Simulation summary

r²SCAN+U predicts that monoclinic NpF₄ (space group C2/c) has an energy of formation of -3.96 eV per atom.

r2SCAN meta-GGA predicts that orthorhombic UH₂Te (space group Pmmn) has an electrons per atom (filled shells, U 6d) of 2.6, an electrons per atom (filled shells, U 5f) of 3.0, a band centre from the valence band top (filled shells, U 5f) of -0.87 eV, an electrons per atom (filled shells, H 1s) of 1.0, a band centre from the valence band top (filled shells, H 1s) of -4.26 eV and an electrons per atom (filled shells, Te 5s) of 1.6.

r2SCAN meta-GGA predicts that hexagonal Cu₆Y₂La (space group P6/mmm) has an absorption of a small sphere in water (400 to 700 nm) of 27 μm²/μm³ and an absorption of a small sphere in water (700 to 1350 nm) of 3.1 μm²/μm³.

r²SCAN+U gives triclinic FeCu₂AsO₆ (space group P1) a volume of 9.8 Å³ per atom.

r2SCAN meta-GGA predicts that Ho2Ni2In (space group Cmmm) has a nearest neighbours (Ni–Ni) of 2.40 Å, a nearest neighbours (Ho–Ni) of 2.78 Å and a nearest neighbours (Ni–In) of 2.82 Å.

r2SCAN meta-GGA predicts that Zr3Rh4Zn (space group R-3m) has a mean interband ε2 from 800 to 2500 nm of 22.

r2SCAN meta-GGA predicts that tetragonal Ni₉Fe₂Ta (space group P4/mmm) has an electrons per atom (filled shells, Ta 5d) of 4.2, a band centre from the Fermi level (filled shells, Ta 5d) of -3.79 eV, an electrons per atom (filled shells, Fe 3d) of 6.5, a band centre from the Fermi level (filled shells, Fe 3d) of -3.92 eV, an electrons per atom (filled shells, Ni 3d) of 8.8 and a band centre from the Fermi level (filled shells, Ni 3d) of -2.42 eV.

r²SCAN+rVV10 gives C16H12Mn3N2O16 (space group P-1) an elastic constant (C24) of 4.4 GPa, an elastic constant (C25) of 1.5 GPa, an elastic constant (C26) of 11.7 GPa, an elastic constant (C34) of -9.7 GPa, an elastic constant (C35) of -3.1 GPa and an elastic constant (C36) of 8.4 GPa.

r²SCAN+rVV10 predicts that monoclinic C₁₃H₉BrF₅N (space group Pc) has a field gradient Vzz (N) of -2.94 ×10²¹ V/m², a field gradient's asymmetry (N) of 0.89, a quadrupole coupling size (N) of 1.45 MHz, a highest NQR line (N) of 1.41 MHz, a field gradient Vzz (Br) of -7.80 ×10²¹ V/m² and a field gradient's asymmetry (Br) of 0.55.

r2SCAN meta-GGA predicts that Mg3Cu2Zn7 (space group R-3m) has a unscreened plasma energy of free electrons of 5.41 eV, a least unscreened plasma energy over polarisations of 5.12 eV, a lowest plasmon of 12.00 eV, a plasmonic quality −ε1/ε2 at 633 nm of 0.97, a sunlight absorbed by an opaque piece of 24 % and a daylight through a 10 nm film of 17 %.

r2SCAN meta-GGA predicts that LiZrSbS4 (space group Imma) has an electron density of states mass of 1.3 m_e, an effective density of conduction states at 300 K of 3.8e+19 per cm³, a distance to the next conduction band of 0.50 eV, a hole mass of 0.36 m_e, a hole density of states mass of 0.41 m_e and an effective density of valence states at 300 K of 6.6e+18 per cm³.

r2SCAN meta-GGA predicts that trigonal PdHgTeO₆ (space group P3̄1c) has an electron mass (in the ab plane) of 0.47 m_e and an electron mass (along c) of 0.45 m_e.

r2SCAN meta-GGA predicts that CaRhGeSi2 (space group I4mm) has an absorption of a small sphere in water (400 to 700 nm) of 17 μm²/μm³ and an absorption of a small sphere in water (700 to 1350 nm) of 5.0 μm²/μm³.

r2SCAN meta-GGA predicts that the 121Sb Mössbauer spectrum of Ba2Pd6BSb (space group R-3m) has an isomer shift against InSb (Sb) of 2.21 mm/s, a quadrupole coupling (Sb) of 0.09 mm/s, a field gradient Vzz (Sb) of -0.20 ×10²¹ V/m² and a field gradient's asymmetry (Sb) of 0.00.

r2SCAN meta-GGA gives trigonal Cu₂HfP₂ (space group P3̄m1) a resistivity times mean free path along worst axis of 54.4 ×10⁻¹⁶ Ω m².

r2SCAN meta-GGA gives Ti5SiSb3 (space group P63/mcm) a reflectance (450 nm) of 45 %, a reflectance (550 nm) of 47 %, a reflectance (633 nm) of 48 % and a reflectance (650 nm) of 49 %.

r2SCAN meta-GGA predicts that triclinic W₂Ca₂SrBa₃O₁₂ (space group P1) has an energy above hull of 8 meV/atom, a cohesive energy of 6.17 eV/atom, a density of 6.48 g/cm³ and a formation energy with spin-orbit coupling of -3.056 eV/atom.

r²SCAN+rVV10 predicts that monoclinic C₁₁H₁₅N₃O₃ (space group P2₁) has a nearest neighbours (C–H) of 1.08 Å, a nearest neighbours (C–O) of 1.24 Å, a nearest neighbours (O–N) of 1.24 Å, a nearest neighbours (C–N) of 1.34 Å and a nearest neighbours (C–C) of 1.37 Å.

r2SCAN meta-GGA gives V12RhPt3 (space group Pmmm) an energy of formation of -0.46 eV per atom.

r2SCAN meta-GGA gives Sc3Pt2Si4 (space group C2/m) (remark: metallic, and in good metals electrons carry most of the heat) a bulk over shear modulus of 2.07, a longitudinal sound speed of 5.63 km/s, a transverse sound speed of 3.05 km/s, a mean sound speed of 3.41 km/s, a Debye temperature of 396 K and a minimum lattice thermal conductivity of 1.0 W/(m K).

r2SCAN meta-GGA gives tetragonal Zn₂Ni₅Ge (space group I4/mmm) a resistivity times mean free path along worst axis of 11.8 ×10⁻¹⁶ Ω m².

r2SCAN meta-GGA gives Ni6AlSi (space group P4/mmm) a shear modulus of 84.2 GPa, a Young's modulus of 224 GPa, a Poisson ratio of 0.33, a density of 7.88 g/cm³, a hydrostatic bulk modulus of 218 GPa and a universal anisotropy index of 2.1.

r²SCAN+rVV10 gives monoclinic LaAtCl₂ (space group P2₁/m) an energy of formation of -2.42 eV per atom.

r²SCAN+rVV10 gives monoclinic C₁₂H₈CuN₈NiO₄ (space group C2/c) a hole mass (at 12° from c) of 11 m_e.